Calculated properties

Q: What does r2SCAN with a full core hole give for a random O atom in amorphous indium gallium zinc oxide with an atomic ratio of In:Ga:Zn = 1:3:6 (pristine) (remark: such values missed their lab check; a learned potential made the glass)?
A: The O K-edge onset (σ = 0.25 Mb, 1 eV broadening, calibrated to expt. ZnO peak, avg. of 32 sites) is 532.32 eV, the lowest site-resolved O K-edge NEXAFS onset (32 sites, threshold of 0.25 Mb, spectra broadened by 1 eV and calibrated to the experimental peak of ZnO) is 531.46 eV, the maximum O K-edge absorption onset over 32 sites (cross-section threshold 0.25 Mb, 1 eV broadening, calibrated to the measured ZnO peak) is 533.26 eV, the O K-edge onset std. dev. (1σ, 32 sites) is 0.43 eV, the onset energy of oxygen K-shell absorption (0.25 Mb crossing, 1 eV spectral broadening, calibrated with the measured ZnO peak, average of the 4 atoms with bonds to 2 Ga and 1 Zn) is 532.57 eV and the onset energy of oxygen K-shell absorption (0.25 Mb crossing, 1 eV spectral broadening, calibrated with the measured ZnO peak, average of the 3 atoms with bonds to 1 Ga and 2 Zn) is 532.31 eV.

Task: estimate the ωB97X-D3(BJ) result for the gas-phase reaction Al(CH3)3 + SiH3OH → Al(OSiH3)(CH3)2 + CH4 (second reactant: a molecular model of a lone silanol, in its smallest model; surface modeled: silica).
Answer: reaction entropy ΔSr (298 K, 1 bar) -8.6 J/(mol K) and ΣZPE(products) − ΣZPE(reactants) 3.5 kJ/mol

Q: What does HSE06 on r2SCAN geometries give for an O atom (bonded to 2 In, 1 Ga and 1 Zn at 1.91 to 2.60 Å) in a-InGaZnO₄ (no defects, quench #7) (remark: such values missed their lab check; a learned potential made the glass)?
A: The ¹⁷O quadrupole coupling C_Q (eQV_zz/h) is -2.00 MHz.

Task: estimate the HSE result for a Ga vacancy with added H near the interface of amorphous Al2O3 on amorphous InGaZnO4 (2.2 Å into the amorphous InGaZnO4 from interface 1) (remark: one site in one model; the passivant doesn't stay bonded at the defect; its depth differs with its charge).
Answer: integrated spin density in charge state -2 0.00 μ_B, H–O bond length, the shortest bond of the H atom, in charge state -2 0.961 Å and IAO charge on the hydrogen atom (q = -2) 0.37 e

Task: estimate the LAK on r2SCAN geometries result for an In atom (bonded to 6 O; to 5 O without the defect; 2.33 Å from the defect) at an O vacancy (charge +2; the missing O was bonded to 2 In, 1 Ga and 1 Zn; nearest metals In at 2.2 Å, Ga at 2.3 Å, In at 2.3 Å, Zn at 2.9 Å and Zn at 3.4 Å) in amorphous indium gallium zinc oxide with an atomic ratio of In:Ga:Zn = 2:1:3 (remark: such values missed their lab check, which had only other elements; a learned potential made the glass; includes a lasting rearrangement of the glass).
Answer: ¹¹⁵In quadrupolar coupling constant C_Q 189 MHz

Q: What does r²SCAN give for H_i defect in amorphous In-Ga oxide, cation ratio In:Ga = 2:1 (Δμ = 0 relative to ½H₂, EF = CBM, sample 1 with 180 atoms) (remark: a learned potential made the glass; the activation energy is too high, to judge by measurements)?
A: The formation energy of the most stable site plus percolation barrier for migration, charge +1 is -0.12 eV.

Q: What does ωB97X-D3(BJ) give for gaseous HiPr-amd (name: N,N'-diisopropylacetamidine)?
A: The Hirshfeld charge of the NH group is -0.02 e.

Task: estimate the r²SCAN result for a hafnium-for-silicon substitution complexed with a carbon-for-silicon substitution in β-silicon nitride (charge -1, C1 but nearly Cs symmetry, local vibrational mode: the only one, mainly a stretch of N-C).
Answer: proportion of the vibrational mode's kinetic energy localised on the carbon of the defect 0.55, modal KE fraction (N neighbour, 1.38 Å from defect C) 0.40 and inclination to the c axis of the motion of the carbon atom in the defect 90 degrees

Q: What does r2SCAN+rVV10 give for one CO2 molecule in phosphosilicate glass with one P to eight Si (modelled as Si32P4O74) (at one cell's bottleneck, in a ring of 7 Si, 1 P and 8 O atoms, centred 2.04 Å from the nearest atom of the undisturbed glass, closest contact C to O 2.48 Å, at the transition state) (remark: the glass is a bond-switching model)?
A: The harmonic wavenumber ν̃ of the highest-frequency guest mode in a rigid glass matrix is 2420 cm⁻¹, the 2nd highest harmonic normal-mode frequency of the gas species with the glass network fixed is 1350 cm⁻¹, the 3rd highest harmonic vibrational wavenumber of the guest in the rigid glass is 640 cm⁻¹, the harmonic vibrational frequency of the guest's 4th highest mode with the glass atoms frozen is 630 cm⁻¹, the harmonic vibrational frequency of the guest's 5th highest mode with the glass atoms frozen is 310 cm⁻¹ and the harmonic vibrational frequency of the guest's 6th highest mode with the glass atoms frozen is 220 cm⁻¹.

Task: estimate the r2SCAN+rVV10 result for the reaction O-WF5* + H2O2 → O-WF4(OOH)* + HF (co-reactant's ligand exchange; following O-H* + WF6 → O-WF5* + HF; the grafted W is bonded to one O of the surface) on hydroxylated α-cristobalite SiO₂(101) with 4.9 single silanols per nm² (periodic surface cell, 1.63 nm²).
Answer: length of the newly formed W-O bond in the product 1.90 Å and length of the newly formed H-O bond in the product 0.96 Å

Task: estimate the transition-state theory on r2SCAN+rVV10 result for the reaction [C2H5O]* + HfCl4 → Cl* + [C2H5O]HfCl3 at a full inhibitor layer of ethanol (bound by EtOH + OH* → C2H5O* + H2O; 5.9 per nm²) on amorphous HfO₂ film surface with an areal OH density of 6.7/nm² (at a gas pressure of 10 Pa, in a 1.19 nm² simulation cell) (remark: not checked against measurements; from a constrained structure, not a true saddle; in the adsorbed product the ligand only bridges to the surface; one patch of a glass that a learned potential made; the top may be a constrained point on the way into the layer; with estimated vibrations).
Answer: log10 of the net rate per site in s⁻¹ at 150 °C, for this reaction in the absence of competing ones -0.8, log10 of the net rate per site in s⁻¹ at 250 °C, for this reaction in the absence of competing ones -0.8 and log10 of the net rate per site in s⁻¹ at 350 °C, for this reaction in the absence of competing ones -0.7

Q: What does r2SCAN-D4//ωB97X-D3(BJ) give for the gas-phase dissociative ionization e⁻ + ZnCl(NC4H8) → ZnCl + NC4H8⁺ (rearranged) + 2 e⁻ (ligand: pyrrolidino) (remark: not checked against measurements)?
A: The thermochemical onset at 0 K is 7.97 eV.

Task: estimate the PBE0-D3(BJ) on r2SCAN+rVV10 geometries result for the reaction Si-N + NH3 → Si-NH2 + H-N of one molecule with one Si-N bond in Si-rich a-SiN:H with 13 at.% H (Si₅₂N₅₆H₁₆ model) (at a typical 1.75 Å bond making Si–N–Si angles of 118° and 127°, target Si bonded to 4 N, leaving N to 3 Si) (remark: the glass is a bond-switching model).
Answer: calculated electronic gap of the cell at k = 0 before the gas molecule enters 4.08 eV and calculated Eg(Γ) of the cell in the reactant complex 4.08 eV

Task: estimate the RPBE//rev-vdW-DF2 result for the reaction TiCpCl3* + Al* → TiCpCl2* + AlCl* on Al-terminated γ-TiAl(110) (remark: may include the slab's own magnetism).
Answer: Ea relative to separately adsorbed reactants 0.30 eV

Q: What does rev-vdW-DF2 give for titanium dibromide (P-3m1) (remark: has imaginary modes; open d shells are described poorly without a U; only collinear orders in a small cell were searched)?
A: The net magnetisation per formula unit is 0.20 μ_B and the maximum local moment m_max is 0.18 μ_B.

Q: What does r2SCAN+rVV10 give for tetrakis(dimethylamido)hafnium adsorbed on a full inhibitor layer of butylphosphonic acid (bound by BuPO3H2 → PC4H10O3* + ½ H2; 5.4 per nm²), less one molecule per cell, on bare copper(111) (simulation cell cross-section 1.48 nm²) (remark: the reference layer relaxed to a lower form)?
A: The d(Hf_mol···H_inh), shortest is 3.19 Å, the Δz of the precursor's Hf from the undisturbed layer's top heavy atom, positive above it is 3.6 Å and the net QTAIM (Bader) charge of the adsorbed species is 0.02 e.

Q: What does HSE06-D3(BJ)//r2SCAN+rVV10 give for the reaction Ru(tmm)(CO)3 → C7H5O3Ru* + H* (by C-H scission, and then H2O leaves to the gas; Ru(tmm)(CO)3 = tricarbonyl(trimethylenemethane)ruthenium) at a full inhibitor layer of acetic acid (bound by AcOH + OH* → C2H3O2* + H2O; 5.7 per nm²), less one molecule per cell, on native oxide of Co metal (wurtzite CoO(0001) model, 5.7 bridging OH groups per nm²) (simulation cell cross-section 1.40 nm²) (remark: not checked against measurements; from a constrained structure, not a true saddle; the highest top is that of the by-product's leaving; the true top may be higher)?
A: The saddle-point energy relative to the isolated reactants is 1.50 eV, the ETS − EIS, with the adsorbed state as initial state (IS) is 2.18 eV and the energy of an earlier top, at which the bonds change (relative to the separated reactants) is 0.62 eV.

Q: What does ωB97M-V without VV10//ωB97X-D3(BJ) give for gaseous SiCl(OH)2 (name: chlorodihydroxosilicon) (remark: not checked against measurements)?
A: The mean static electronic polarisability is 7.72 Å³.

Q: What does r²SCAN give for Li2PtIn (F-43m) (r2SCAN structure)?
A: The ρλ at constant λ is 9.46 ×10⁻¹⁶ Ω m².

Task: estimate the RPBE//rev-vdW-DF2 result for the dissociation of adsorbed SiH₄ into adsorbed SiH₃ and H on O-precovered Mo(110) (8.0 O atoms per nm²) (cell cross-section 1.12 nm^2) (remark: the layer rearranges into a higher form than its reference, and a lower one may exist; an adsorbed state may be short-lived; the top lies below the separated reactants or products).
Answer: ETS − E(separately adsorbed products) -0.21 eV

Task: estimate the HSE06 on r2SCAN+rVV10 geometries result for wurtzite AlN alloyed with B at 8.33% of cation sites, with B filling contiguous (0001) planes in turn (Al₄₄B₄N₄₈ cell at zero stress, uniform ferroelectric switching through the h-BN-like structure) (remark: not checked against measurements).
Answer: ferroelectric switching barrier 287.1 meV per formula unit

Q: What does LDA give for the polar Pca2₁ phase of ZrO₂ with 9.38 cat.% Y and 9.38 cat.% V (zero pressure, one Zr₂₆Y₃V₃O₆₄ SQS) (remark: not checked against measurements; uncertain, as one strain is very soft)?
A: The bulk modulus (Voigt–Reuss–Hill average) is 199 GPa and the shear modulus (Voigt–Reuss–Hill average) is 77 GPa.

Q: What does RPBE//rev-vdW-DF2 give for Ti(CH₃)(NH₃)Cl₃* → Ti(CH₃)(NH₂)Cl₃* + H* on N/Ti-terminated TiN(100) (remark: this method puts whole depositions too far uphill)?
A: The reaction energy relative to isolated adsorbed species, without coadsorbate interactions is 0.49 eV.

Q: What does RPBE//rev-vdW-DF2 give for the reaction Al(N(CH3)2)2(EtCp)* → Al(N(CH3)2)2* + (EtCp)* on Al-terminated RuAl(100)?
A: The activation energy (Ea) relative to the adsorbed reactant state is 0.35 eV and the energy of the activated complex relative to the reactant in the gas phase is -0.61 eV.